| Crystal | Symmetry | System | Method | Surface energy [J/m²] |
|---|---|---|---|---|
| strontium niobium oxide Sr2NbO4 | I4/mmm, No. 139 | (1 0 2) facet | DFT (PBEsol) | 0.94 |
| intermetallic Ba2Pb(0 0 1) slab | C2/m, No. 12 | - | r2SCAN meta-GGA | 0.47 |
| intermetallic Li3Mg2In3(1 0 1) slab | P-4m2, No. 115 | - | r2SCAN meta-GGA | 0.57 |
| ordered MgTe0.8S0.2(1 0 1) slab | I-4m2, No. 119 | - | r²SCAN+rVV10 | 0.56 |